AgZnGaTe₃ (space group Cm) by r²SCAN -> bulk modulus B 47 GPa
C₂Te₂F₆ (space group P2₁/c) by r²SCAN+D4 -> bulk modulus B 8 GPa
pyrochlore Tb₂Zr₂O₇ by r²SCAN -> bulk modulus B 181 GPa
Mg₃CrO₆ (space group R-3) by r²SCAN -> bulk modulus B 153 GPa
Hf₆ON (space group R-3) by r²SCAN -> bulk modulus B 159 GPa
zinc hexafluorotitanate (space group R-3) by r²SCAN -> bulk modulus B 20 GPa
NaSrAsS4 (space group Ama2) by r²SCAN+rVV10 -> bulk modulus B 33 GPa
Ti4CoSb2 (space group I4/mcm) by r²SCAN -> bulk modulus B 95 GPa